Simulation summary

[HSE06] orthorhombic Pd5V(010) slab (space group #65), 22.8 Å film (remark: doubtful: it includes the strain energy of another functional's geometry): surface formation energy = 1.2 J/m2
[r2SCAN] Cu2ZnCdGa2S6 (space group P1): hole effective mass (harmonic mean over directions) = 0.489 m0, G_H = 32.22 GPa, Young's modulus (Voigt–Reuss–Hill average) = 84.88 GPa, mixing energy relative to CuCdGaS3 and CuZnGaS3 in the Cm structure = -1.731 meV per atom, ν_H = 0.317, longitudinal wave speed c_L in a polycrystal = 5.200 km s⁻¹